Calculated properties

MACE-MPA-0 (machine-learned potential) gives CsBr3 (R-3m) an elastic tensor component C$_{11}$ of 9.76 GPa, an elastic tensor component C$_{12}$ of 5.83 GPa, an elastic tensor component C$_{13}$ of 7.53 GPa, an elastic tensor component C$_{33}$ of 14.75 GPa and an elastic tensor component C$_{44}$ of -0.18 GPa.

r²SCAN+rVV10+SOC predicts that C$_2$HCl$_5$ (Pnma, no. 62) (pressurized to 1.5 GPa) has an electron effective mass m* of 2.10 m0.